Simulation summary

When Nb₃O₈Ti (Cmmm) is calculated with SevenNet-0 (machine-learned potential), the lowest optical-branch frequency at the BZ center (negative for an imaginary mode) is 79.88 cm^-1. When FeMn₂Pt₉ (P4/mmm) is calculated with SevenNet-0 (machine-learned potential), the lowest optical-branch frequency at the BZ center (negative for an imaginary mode) is 44.83 cm^-1. When O₂Zr (Pbcn) (constrained to the TiO₂ lattice) is calculated with DFT (PBE), the lowest optical-branch frequency at the BZ center (negative for an imaginary mode) is -111.6 cm^-1, the mean electronic dielectric constant ε∞ is 5.463 and the n_avg (long-wavelength limit, mean over directions) is 2.337. Experiment gives unstrained O2Zr (phase not stated) an electronic permittivity of 4.8 (refractive index squared) and a refractive index of 2.13. We ran EAM (force field) on Al₉Cu₂Ni₂Ti₂ (P3m1) and found that its lowest optical-branch frequency at the BZ center (negative for an imaginary mode) is 25.01 cm^-1.